First-principles data

Calculations on ordered MgSe0.8S0.2 (No. 71) with r2SCAN yield a hole mass (along a) of 0.29 m_e, a hole mass (along b) of 1.1 m_e and a hole mass (along c) of 14 m_e.
Calculations on Ni4InSe8 (F-43m) with r2SCAN yield a mean Bader charge (Ni) of 0.58 e, a mean Bader charge (In) of 1.06 e and a mean Bader charge (Se) of -0.42 e.
Calculations on GaInTe (No. 156) with r²SCAN+rVV10 yield a plasma frequency of 5.20 eV, a rms Fermi velocity of 9.75 ×10⁵ m/s, a resistivity times mean free path of 18.8 ×10⁻¹⁶ Ω m², a lowest plasma frequency of 4.95 eV, a highest plasma frequency of 5.67 eV and a resistivity times mean free path along best axis of 16.4 ×10⁻¹⁶ Ω m².
With r2SCAN, we obtain for ordered Zr0.5Ti0.5Pd (No. 11) a field gradient Vzz (Zr) of 3.65 ×10²¹ V/m², a field gradient's asymmetry (Zr) of 0.30, a quadrupole coupling size (Zr) of 15.5 MHz, a highest NQR line (Zr) of 4.57 MHz, a field gradient Vzz (Ti) of 1.21 ×10²¹ V/m² and a field gradient's asymmetry (Ti) of 0.60.